Computed values

Q: What does r2SCAN+rVV10 give for the band of the Si-O stretch of OH bonded to Si (mixed with the motion of the slab's own bonds; the higher in wavenumber of 2 such; one mode per cell) at the reacting site before the step Al-O-H* + HfCl4 → Al-O-HfCl3* + HCl (earlier: AlMe3 monomer binds at O-H and loses Me as CH4, then H2O replaces the grafted group's Me with OH, releasing CH4 (twice)) on Q³ α-cristobalite SiO2(101) surface (4.9 SiOH nm⁻²) (1.6 nm² cell)?
A: The mean length of the bonds involved in the stretch is 1.615 angstrom, the Cartesian harmonic force constant k coupling the two atoms along their bond is 29.0 eV/Å² and the relative contribution of the named vibration to the band is 72 %.

Task: estimate the transition-state theory with Eckart tunneling on ωB97M-V//ωB97X-D3(BJ) result for the gas-phase abstraction by H from Ir(N,N'-dimethylacetamidinate)(CO)2, giving Ir(CH3NC(CH2)NCH3)(CO)2 + H2 (Me-amd: N,N'-dimethylacetamidinate) (remark: not checked against measurements; the pair may be trapped as a complex).
Answer: log₁₀ reaction probability per collision (100 °C, high-pressure limit) -6.9, log₁₀ reaction probability per collision (200 °C, high-pressure limit) -6.1, log₁₀ reaction probability per collision (300 °C, high-pressure limit) -5.5 and log₁₀ reaction probability per collision (400 °C, high-pressure limit) -5.0

Q: What does r2SCAN+rVV10 give for magnesium and titanium co-doped AlN, hexagonal BN-like polymorph with planarity enforced, 8.33% and 8.33% of cation sites respectively (clamped to the wurtzite phase's (0001) plane at -2% biaxial strain, one quasi-random Al40Mg4Ti4N48 cell)?
A: The cell volume divided by the number of cation sites is 18.60 Å^3, the lattice parameter ratio c/a is 1.464 and the average in-plane stress (positive = tensile, negative = compressive) is -46.6 GPa.

Task: estimate the r2SCAN+rVV10 on rescaled rev-vdW-DF2 geometries result for H penetration into Pt(111) (2.1 H atoms/nm², from its most stable site up to 2.15 Å deep to that 2.15 to 4.3 Å deep) (remark: not checked against measurements; not the effective barrier, as the route passes a lower minimum that would trap the atom).
Answer: energy of the saddle point relative to the starting site, without zero-point energy 0.36 eV

Task: estimate the r2SCAN on HSE06 geometries result for Al on Ga's site next to B on Ga's site in wurtzite GaN (P63mc) (charge +1, spin 1/2, about Cs symmetry).
Answer: total spin population on the Al atoms 0.00 electrons, total spin population on the B atoms 0.00 electrons, total spin population on the Ga atoms -0.01 electrons and total spin population on the N atoms 1.02 electrons

Q: What does transition-state theory on r2SCAN+rVV10 give for the reaction Se-Se + CH3OH → Se-OCH3 + H-Se of one molecule with one Se-Se bond in amorphous GeSe2 network (at one 2.35 Å bond picked as typical, with the attacked Se bonded to 1 Se and 1 Ge, and the leaving Se to 1 Se and 1 Ge at an angle of 100° to the bond) (remark: not checked against measurements; a learned potential made the glass; the highest of 2 saddles; no tunnelling or back reaction)?
A: The base-10 logarithm of the ZPE-inclusive rate prefactor in s⁻¹ at 900 °C is 13.0.

Task: estimate the HSE06 ΔSCF on r2SCAN+rVV10 geometries result for a C atom (bonded to H and 2 C; one of 3 alike) of intact adsorbed pyridine on amorphous Si3N4 (F: 4.3 nm⁻², NH: 4.3 nm⁻²) (coverage 0.86 per nm²) (remark: its lab check passed, but had no case like this; one small patch, and a learned potential made the glass; the surface is metastable, as it has a lower form; less sure, as electrons probably drifted into a level that the hole pulls down).
Answer: C 1s core ionization energy (relative to the vacuum level of the surface with no adsorbate, calibrated using one experimental peak) 291.34 eV

Q: What does HSE06 on r2SCAN geometries give for a Ga atom (bonded to 4 O at 1.81 to 1.90 Å) in amorphous In-Ga-Zn-O (In:Ga:Zn = 2:3:1) (defect-free, quenched sample 8) (remark: such values missed their lab check; a learned potential made the glass)?
A: The C_Q (e²qQ/h) of ⁷¹Ga is -21.0 MHz.

Q: What does rev-vdW-DF2 give for Al(CH3CH(CH2)CH3)2Cp adsorbed on Al/Cu-terminated θ-CuAl2(101) (remark: this method missed its lab check)?
A: The formation energy relative to gas-phase Al(CH3CH(CH2)CH3)2Cp is -1.44 eV and the ΔEf (vs. Al(s), CH4(g), H2(g)) is 9.46 eV.

Task: estimate the DD-PBE0 on HSE06 geometries result for the Sb_Sn-Zn_Sn associate in tetragonal rutile O2Sn (charge 0, spin 1/2, about Cs symmetry, nucleus: Sb with 6 O at 1.94 to 2.03 Å, part of the defect, 4.99 Å from the atom with the most spin) (remark: the isotropic part lacks core polarization).
Answer: ¹²¹Sb Fermi contact hyperfine constant -0.01 MHz and anisotropic ¹²¹Sb hyperfine constant b (A∥ = a + 2b) 0.15 MHz

Q: What does r2SCAN meta-GGA give for Co lattice diffusion in face-centred cubic Rh (remark: this method missed its lab check)?
A: The Co_Rh–V_Rh pair migration barrier is 1.65 eV.

Task: estimate the B3LYP-D4/C-PCM result for the second transition state in the aqueous cleavage of the Si-O bond of Si(OH)3-OAs(OH)2 (a cluster model of arsenic-doped oxide) by HF with HCl (3 further explicit waters, etchant at 1 mol/L, its parts already together, associative path; at this point: H transfer).
Answer: d(Si–O) for the bond to the leaving group 1.704 angstrom and magnitude of the imaginary frequency ν‡ 460 cm^-1

Task: estimate the DFT-LDA result for anatase TiO2 with 1 Ga for Ti and 1 V for Ti in 16 formula units (lowest arrangement found, stress-free, space group P1, the ideal anatase cell's axes a ≤ b) (remark: not checked against measurements; includes local shifts around the defects).
Answer: average a-axis polar displacement of titanium atoms 0.005 angstrom, average b-axis polar displacement of titanium atoms 0.004 angstrom and mean polar displacement Δ_Ti along c 0.000 angstrom

Q: What does HSE06 on r2SCAN geometries give for a Ga atom (bonded to 4 O; 3.30 Å from the defect) at an O vacancy with one H 2.9 Å away (charge -1; as H on metal; the missing O was bonded to 2 Ga and 1 Zn; the metals nearest to the vacant site are In at 2.1 Å, In at 2.1 Å, Zn at 2.2 Å, Zn at 3.3 Å and Ga at 3.4 Å) in amorphous In-Ga-Zn-O (In:Ga:Zn = 2:1:2) (remark: such values missed their lab check; a learned potential made the glass; it may ionize in a larger cell; metals trap two of the electrons, and in HSE06 such forms are almost never as stable as charge +1; includes a lasting rearrangement of the glass)?
A: The C_Q (e²qQ/h) of ⁷¹Ga is -20.4 MHz.

Task: estimate the RPBE//r2SCAN+rVV10 result for a neutral Al atom on Ga's site in clean GaAs(001)-c(4×4)β, strained by +3.0% in its plane (1.35 nm² cell) (remark: r2SCAN+rVV10 missed its lab check).
Answer: segregation energy from the ninth to the third atomic layer (negative if favourable) 0.06 eV, segregation energy E(atomic layer 5) − E(atomic layer 9) 0.00 eV and segregation energy, atomic layer 9 → atomic layer 7 (negative values favor segregation) 0.01 eV

Q: What does HSE06-D3(BJ)//r2SCAN+rVV10 with a ωB97M-V cluster correction give for the reaction SnCl2(g) + H* → SnHCl2* (insertion in a surface bond) at a surface Sn atom next to Ge on hydrogen-terminated Ge(001)-2×1 surface (2.56 nm² cell) (remark: not checked against measurements)?
A: The adsorption energy prior to reaction, negative for binding is -0.86 eV and the reaction energy relative to the separated reactants is -0.91 eV.